Computed values

With RPBE, we obtain for carbon diffusion along the Σ5 (310)[001] symmetric tilt grain boundary in fcc gold (remark: the same calculation in r2SCAN missed its lab check) a segregation energy referenced to the solute's lowest-energy site in bulk Au (negative values favor segregation) of -0.77 eV.